{"compound": "PtSnSe", "space_group": "Pca2_1, No. 29", "system": "vacancy on the Se sublattice, under the most favorable growth conditions for the defect", "method": "r2SCAN with HSE06 band edges", "remark": "further charges may be stable", "formation energy E_f of the defect with charge +2 for a Fermi level at the top of the valence band [eV]": 1.35, "formation energy E_f of the defect with charge +1 for a Fermi level at the top of the valence band [eV]": 1.82, "formation energy E_f of the defect with charge 0 for a Fermi level at the top of the valence band [eV]": 2.18}
{"compound": "BaCrF5", "space_group": "P2_12_12_1, No. 19", "system": "(010) facet, outermost layer F, subsurface 2 F, from the bulk band edges", "method": "r2SCAN+U", "VBM depth below vacuum [eV]": 6.96}